Calculated properties

MoPt2Si3 (space group Pmc2_1, #26) | r²SCAN | magnetic moment 0.00 μB/atom
Mg2Ag (space group I4/mmm, #139) | r²SCAN | magnetic moment 0.00 μB/atom
NdZn (space group Pm-3m, #221) | r²SCAN (remark: 4f moments left out) | magnetic moment 0.00 μB/atom
CsNbSe3 (space group P6_3mc, #186) | HSEsol | magnetic moment 0.00 μB/atom